According to LDA, Ni<sub>3</sub>Sn<sub>2</sub>Sb<sub>2</sub> (space group C2/m) (uniaxially strained by -1.5% along [001]) has a longest Ni bond length in the first coordination shell of 2.817 Å and an average lateral strain of 0.507 %. According to GGA-PBEsol, Ni<sub>3</sub>Ag<sub>3</sub>Sn<sub>2</sub> (space group Amm2) ((001) biaxial strain, ε = -2%) has a longest Ni bond length in the first coordination shell of 3.186 Å and a lattice strain perpendicular to the (001) planes of 3.396 %. According to GGA-PBEsol, RuCoNi (space group Cm) (+1.2% biaxial strain in the (100) plane) has a longest Ni bond length in the first coordination shell of 2.607 Å and a lattice strain perpendicular to the (100) planes of -1.323 %. According to GGA-PBEsol, CoNiGeSi (space group Pmm2) ((010) biaxial strain, ε = +2.4%) has a longest Ni bond length in the first coordination shell of 2.447 Å and a lattice strain perpendicular to the (010) planes of -3.609 %. At the GGA-PBEsol level, MnNiF<sub>4</sub> (space group Cmmm) shows a longest Ni bond length in the first coordination shell of 2.036 Å. At the GGA-PBEsol level, Pt<sub>7</sub>Ni (space group P2/m) ((001) biaxial strain, ε = +1%) shows a longest Ni bond length in the first coordination shell of 2.772 Å and a lattice strain perpendicular to the (001) planes of -1.025 %. At the GGA-PBE level, MnCoNi6 (space group Pmm2) (+4.5% uniaxial strain along [001]) shows a longest Ni bond length in the first coordination shell of 2.668 Å and an average lateral strain of -1.185 %. According to r²SCAN, Co<sub>3</sub>Ni<sub>2</sub>Si<sub>10</sub> (space group Immm) has a longest Ni bond length in the first coordination shell of 2.357 Å. According to GGA-PBE, PtNiSi<sub>2</sub> (space group Pmc2<sub>1</sub>) (uniaxially strained by -1.5% along [001]) has a longest Ni bond length in the first coordination shell of 2.836 Å and an average lateral strain of 0.472 %. According to GGA-PBE, Ni<sub>3</sub>In<sub>2</sub>Sb<sub>2</sub> (space group Cm) ((010) biaxial strain, ε = +3%) has a longest Ni bond length in the first coordination shell of 3.123 Å and a lattice strain perpendicular to the (010) planes of -3.018 %. At the GGA-PBEsol level, ordered PtNiGe<sub>0.75</sub>Si<sub>1.25</sub> (space group Pm) (uniaxially strained by +3.6% along [010]) shows a longest Ni bond length in the first coordination shell of 2.870 Å and an average lateral strain of -1.401 %. At the GGA-PBE level, PtNiGeSi (space group Pmn2<sub>1</sub>) ((100) biaxial strain, ε = +2.4%) shows a longest Ni bond length in the first coordination shell of 3.030 Å and a lattice strain perpendicular to the (100) planes of -2.952 %. According to GGA-PBE, PtPdNi<sub>2</sub>Ge<sub>4</sub> (space group Pm) (uniaxially strained by -3% along [001]) has a longest Ni bond length in the first coordination shell of 2.965 Å and an average lateral strain of 1.046 %. At the GGA-PBEsol level, Fe<sub>2</sub>Ni<sub>2</sub>O (space group Cmmm) (uniaxially strained by +1.5% along [001]) shows a longest Ni bond length in the first coordination shell of 1.914 Å and an average lateral strain of -0.440 %. At the GGA-PBE level, Fe<sub>4</sub>Co<sub>3</sub>Ni (space group Cmmm) (uniaxially strained by -1.5% along [010]) shows a longest Ni bond length in the first coordination shell of 2.909 Å and an average lateral strain of 0.639 %. According to GGA-PBEsol, orthorhombic Ni<sub>2</sub>Si (uniaxially strained by +0.5% along [001]) has a longest Ni bond length in the first coordination shell of 2.683 Å and an average lateral strain of -0.177 %.